Simulation summary

Formula	Space group	Case	Theory	Remark	Density of states within about 0.4 eV of the Fermi energy [states/eV per atom]
In$_{3}$Pd$_{2}$Sc$_{3}$	P$\bar{6}$2m, no. 189	substitutional Zn impurity at the In site, 1 out of 9	DFT-HSE06	doubtful: the average over energy may be far from the value at the Fermi level itself, and can even change the other way	0.471